Computed values

(101) HgInGaS4 surface in I-4, #82 by r2SCAN meta-GGA (remark: may be polar) => specific surface energy 0.43 J m-2
(010) Na2SnSe3 surface in P2_1/c, #14 by r2SCAN+rVV10 => specific surface energy 0.29 J m-2
(11-20) AcTiGe3 surface in P6_3/mmc, #194 by r2SCAN meta-GGA => specific surface energy 1.16 J m-2
(211) Ta5GeSi2 surface in I4/mcm, #140 by r2SCAN meta-GGA => specific surface energy 2.65 J m-2
(101) PrScS3 surface in Pnma, #62 by r2SCAN meta-GGA => specific surface energy 0.77 J m-2
(310) Ag2CdGeTe2Se2 surface in C2, #5 by r2SCAN+rVV10 => specific surface energy 0.41 J m-2
K4P3 in Cmcm, (010) surface by r2SCAN meta-GGA => specific surface energy 0.26 J m-2
(011) La3BiO6 surface in Ibca, #73 by r2SCAN meta-GGA => specific surface energy 0.74 J m-2
(011) Li4Pr3Ge4 surface in Immm, #71 by r2SCAN meta-GGA => specific surface energy 1.05 J m-2
(31-1) Th4Ge3N2 surface in C2/m, #12 by r2SCAN meta-GGA => specific surface energy 0.94 J m-2
(310) Ca3MgSn2O8 surface in C2/c, #15 by r2SCAN meta-GGA => specific surface energy 1.16 J m-2
NiGeSb in P21/c, (10-1) surface, no spin by r2SCAN+rVV10 => specific surface energy 1.06 J m-2
(211) Cu2SeCl surface in I-42d, #122 by r2SCAN+rVV10 => specific surface energy 0.45 J m-2
(01-12) Mn5Co6Ge surface in P-3m1, #164 by r2SCAN meta-GGA => specific surface energy 2.49 J m-2
(11-20) LaAg2Ga3 surface in P6/mmm, #191 by r2SCAN meta-GGA => specific surface energy 0.79 J m-2
(100) Ru2Be2Ga surface in P4/mbm, #127 by r2SCAN meta-GGA => specific surface energy 2.50 J m-2
(210) TiW2Re surface in F-43m, #216 by r2SCAN meta-GGA => specific surface energy 3.65 J m-2
(10-10) KGeAs surface in P6_3mc, #186 by r2SCAN meta-GGA => specific surface energy 0.49 J m-2
(101) Ag16Zn8GeSi7Se32 surface in I-4, #82 by r2SCAN meta-GGA => specific surface energy 0.32 J m-2
(001) Li3V6O16 surface in Pm, #6 by r2SCAN meta-GGA => specific surface energy 0.52 J m-2
NiPd3S4 in P42/m, (110) surface, no spin by r2SCAN meta-GGA => specific surface energy 1.04 J m-2
(111) Ta4GeB surface in P4/mcc, #124 by r2SCAN meta-GGA => specific surface energy 2.92 J m-2
Ca2Pd3Ge in R-3m, (01-12) surface by r2SCAN meta-GGA => specific surface energy 1.01 J m-2
(3-1-21) Mn3FeSi4 surface in R3, #146 by r2SCAN meta-GGA => specific surface energy 1.89 J m-2
(110) BaGaN surface in Cmcm, #63 by r2SCAN meta-GGA => specific surface energy 0.58 J m-2
(10-11) LiGa5 surface in P6/mmm, #191 by r2SCAN+rVV10 (remark: perhaps lowered by a distortion) => specific surface energy 0.21 J m-2
(01-15) CuPt-type In0.5Ga0.5P surface by r2SCAN+rVV10 (remark: may be polar) => specific surface energy 1.14 J m-2
(010) Hf3Os surface in Immm, #71 by r2SCAN meta-GGA => specific surface energy 1.93 J m-2
(1-10) CaAs2P surface in P-1, #2 by r2SCAN+rVV10 => specific surface energy 0.71 J m-2
(321) Dy3Sb5O12 surface in I-43m, #217 by r2SCAN meta-GGA (remark: may be polar) => specific surface energy 0.93 J m-2
ScIrCu in Imma, (121) surface by r2SCAN meta-GGA => specific surface energy 1.95 J m-2
(11-20) Cu8GaAl7O16 surface in R-3m, #166 by r2SCAN meta-GGA => specific surface energy 1.41 J m-2